Simulation summary

[PET-OMat-S (machine-learned potential)] tetragonal Nb2Si25C27 (I-4m2), middle one of the dopant pairs: pair interaction energy E_int (negative values indicate attraction) = 0.022 eV
[r2SCAN] monoclinic ZrTe2 (zirconium(IV) telluride) (C2/m), (100)-oriented surface, film thickness 9.5 Å: density of states within about 0.2 eV of the Fermi energy = 0.364 states/eV per atom
[HSE06] RhCu3 (I4/mmm), (100) surface, 5.5 Å film: calculated VBM–CBM gap = 0.00 eV
[r2SCAN+D3(BJ)] rhombohedral Ge2SnN4 (R3m) (remark: doubtful: it includes the strain energy of another functional's geometry): formation energy per atom = -0.03 eV/atom
[r2SCAN0] cubic NaLaOsH6 (F-43m): calculated widest gap in the density of states around EF = 4.748 eV, calculated highest occupied to lowest unoccupied eigenvalue gap = 4.748 eV
[HSE06] tetragonal Ta3Au2 (I4/mmm), (001)-oriented surface, film thickness 22.8 Å: WF = 4.94 eV
[HSE06] orthorhombic CoSn4 (Ccce), (010)-oriented surface, film thickness 5.7 Å (remark: doubtful): density of states within about 0.2 eV of the Fermi energy = 0.505 states/eV per atom
[HISS] cubic NbRuNiAl (F-43m), (110)-oriented surface, film thickness 8.6 Å (remark: doubtful: it includes the strain energy of another functional's geometry): surface energy = 2.13 J m⁻²
[r2SCAN+D3(BJ)-ATM] monoclinic ZrSn3Se8 (P2/m), 2D form, 2-layer slab: calculated minimum vertical band gap = 0.579 eV
[PET-OMat-S (machine-learned potential)] orthorhombic CrRu2Pt3 (Amm2): B0 = 248 GPa
[mBEEF] tetragonal PtPd3 (I4/mmm), (100)-oriented surface, film thickness 5.8 Å: density of states within about 0.2 eV of the Fermi energy = 1.748 states/eV per atom
[r2SCAN+rVV10] tetragonal In9GaSn2 (P4/mmm): density of states within about 0.4 eV of the Fermi energy = 0.463 states/eV per atom
[r2SCAN] tetragonal Co3Cu (P4/mmm), (110)-oriented surface, film thickness 7.0 Å (remark: doubtful: it includes the strain energy of another functional's geometry): surface energy = 2.25 J m⁻²
[HSE06] cubic Sc2IrCu (Fm-3m), Zr atom occupying a Sc lattice site (ZrSc), 1 of 16 replaced: density of states within about 0.4 eV of the Fermi energy = 0.466 states/eV per atom
[r2SCAN+rVV10] rhombohedral NiCu2Al2 (R-3m), Li atom occupying a Ni lattice site (LiNi), 1 of 7 replaced: density of states within about 0.4 eV of the Fermi energy = 0.499 states/eV per atom
[HLE16] PtSiSb (Pbca): calculated highest occupied to lowest unoccupied eigenvalue gap = 0.000 eV